Simulation summary

## aqueous [Zr(C2H4NO2)2(OH)2(H2O)2], dodecahedral, singlet, ligand bound by 2 amine N and 2 carboxyl O; ligand, in any protonation state: glycinate
B3LYP-D4/C-PCM with 12 explicit outer waters results
mean bond length from Zr to the ligand's carboxyl O: 2.179 Å
mean bond length from Zr to the ligand's amine N: 2.409 Å
mean bond length from Zr to hydroxide: 2.103 Å
mean bond length from Zr to water: 2.364 Å
number of hydrogen bonds donated to the outer waters: 5
number of hydrogen bonds accepted from the outer waters: 6

## aqueous [Zr(C2H3O2)2(OH)2(H2O)], pentagonal bipyramidal, singlet, ligand bound by 4 carboxyl O; ligand, in any protonation state: acetate
B3LYP-D4/C-PCM with 12 explicit outer waters results
mean bond length from Zr to the ligand's carboxyl O: 2.301 Å
mean bond length from Zr to hydroxide: 1.980 Å
mean bond length from Zr to water: 2.270 Å
number of hydrogen bonds donated to the outer waters: 4
number of hydrogen bonds accepted from the outer waters: 5

## [Zr(C3H2O4)2(H2O)4](aq), square antiprismatic, singlet, ligand bound by 4 carboxyl O; ligand, in any protonation state: malonate
B3LYP-D4/C-PCM with 12 explicit outer waters results
mean bond length from Zr to the ligand's carboxyl O: 2.152 Å
mean bond length from Zr to water: 2.292 Å
number of hydrogen bonds donated to the outer waters: 6
number of hydrogen bonds accepted from the outer waters: 6